Zr2Sn2TeS3Se4, sheet / PBE / mean distance to the nearest neighbour 2.593 Å / height between the outermost atoms 3.361 Å / lattice constant a 7.560 Å / lattice constant b 13.73 Å / mean distance from the Zr site to its 6 nearest neighbours 2.699 Å
TaVW2 (Pmmm), on the lattice of TaTiW2 / r²SCAN / mean distance to the nearest neighbour 2.762 Å / mean distance from the V site to its 8 nearest neighbours 2.775 Å
In2NP (No. 160), +2% biaxial strain in (0001), no Poisson relaxation / PBE / mean distance to the nearest neighbour 2.335 Å / shortest distance from N to its first shell of neighbours 2.194 Å / longest distance from N to its first shell of neighbours 2.362 Å
VNBr, sheet / PBE / mean distance to the nearest neighbour 2.173 Å / height between the outermost atoms 2.458 Å / lattice constant a 3.203 Å / mean distance from the V site to its 3 nearest neighbours 1.924 Å
Sn6Cu2Pd3Co (No. 164), uniaxial [0001] strain of -3%, laterally clamped / PBEsol / mean distance to the nearest neighbour 2.570 Å / shortest distance from Co to its first shell of neighbours 2.398 Å / longest distance from Co to its first shell of neighbours 2.584 Å
trigonal GeSb4Te7, shear strain of +4.5% between the [11-20] and [0001] directions / rev-vdW-DF2 / mean distance to the nearest neighbour 3.008 Å / shortest distance from Sb to its first shell of neighbours 3.002 Å / longest distance from Sb to its first shell of neighbours 3.198 Å
SnSi11 (No. 21), +1.5% biaxial strain in (001), no Poisson relaxation / r²SCAN / mean distance to the nearest neighbour 2.516 Å / shortest distance from Sn to its first shell of neighbours 2.757 Å / longest distance from Sn to its first shell of neighbours 2.847 Å
wurtzite AlSb, shear strain of +1.5% between the [11-20] and [0001] directions / PBE / mean distance to the nearest neighbour 2.692 Å / shortest distance from Al to its first shell of neighbours 2.692 Å / longest distance from Al to its first shell of neighbours 2.706 Å
CdI2-type HfSe2, +1% biaxial strain in (0001), no Poisson relaxation / PBE+D3(BJ) / mean distance to the nearest neighbour 2.677 Å / shortest distance from Hf to its first shell of neighbours 2.677 Å / longest distance from Hf to its first shell of neighbours 2.677 Å
TiZrBr3Cl3 (No. 157), +1% biaxial strain in (0001), no Poisson relaxation / PBE+D3(BJ) / mean distance to the nearest neighbour 2.512 Å / shortest distance from Zr to its first shell of neighbours 2.513 Å / longest distance from Zr to its first shell of neighbours 3.024 Å
Al2AgCo (No. 123), -3% biaxial strain in (001), no Poisson relaxation / PBEsol / mean distance to the nearest neighbour 2.495 Å / shortest distance from Co to its first shell of neighbours 2.406 Å / longest distance from Co to its first shell of neighbours 2.406 Å
Nb3SnPb2O9 (No. 123), at the lattice parameters of Pb2SnTi3O9 / PBE / mean distance to the nearest neighbour 2.142 Å / mean distance from the Nb site to its 6 nearest neighbours 1.981 Å
Zr2Ge2PBr (No. 99), at the lattice parameters of Zr2Ge2PCl / PBE / mean distance to the nearest neighbour 2.716 Å / mean distance from the Br site to its 5 nearest neighbours 2.790 Å
YVSe2Te2 (P-6m2), on the lattice of ScVSe2Te2 / PBE+D3(BJ) / mean distance to the nearest neighbour 2.742 Å / mean distance from the Y site to its 6 nearest neighbours 2.787 Å
Ag4TeO5 (No. 2), at the lattice parameters of Na4TeO5 / PBEsol / mean distance to the nearest neighbour 2.076 Å
InAgS2 (No. 156), at the lattice parameters of AgInSe2 / PBEsol / mean distance to the nearest neighbour 2.515 Å / mean distance from the S site to its 4 nearest neighbours 2.632 Å
Ti3SiO8 (No. 12), at the lattice parameters of Sn3SiO8 / PBE / mean distance to the nearest neighbour 1.946 Å / mean distance from the Ti site to its 6 nearest neighbours 2.051 Å
ZnSn2O3 (No. 12), +3% biaxial strain in (001), no Poisson relaxation / r²SCAN / mean distance to the nearest neighbour 2.111 Å / shortest distance from Sn to its first shell of neighbours 2.184 Å / longest distance from Sn to its first shell of neighbours 2.228 Å
WSTe (No. 160), at the lattice parameters of ReSTe / PBE+D3(BJ) / mean distance to the nearest neighbour 2.509 Å / mean distance from the W site to its 3 nearest neighbours 2.407 Å
W3Mo5 (C2), +2.4% biaxial strain in the (001) plane, other dimensions held / r²SCAN / mean distance to the nearest neighbour 2.751 Å / shortest distance from W to its first shell of neighbours 2.751 Å / longest distance from W to its first shell of neighbours 2.804 Å
AlBN2 (No. 115), +2% biaxial strain in (100), no Poisson relaxation / PBE / mean distance to the nearest neighbour 1.721 Å / shortest distance from N to its first shell of neighbours 1.663 Å / longest distance from N to its first shell of neighbours 1.882 Å
SnO (No. 129), at the lattice parameters of PbO / rev-vdW-DF2 / mean distance to the nearest neighbour 2.300 Å / mean distance from the Sn site to its 4 nearest neighbours 2.300 Å
Ti3Ta4C7 (No. 8), -3% biaxial strain in (001), no Poisson relaxation / PBEsol / mean distance to the nearest neighbour 2.110 Å / shortest distance from C to its first shell of neighbours 2.077 Å / longest distance from C to its first shell of neighbours 2.200 Å
NbW3S8 (Pmm2), +3.6% biaxial strain in the (010) plane, other dimensions held / r²SCAN+D3(BJ) / mean distance to the nearest neighbour 2.437 Å / shortest distance from S to its first shell of neighbours 2.417 Å / longest distance from S to its first shell of neighbours 2.492 Å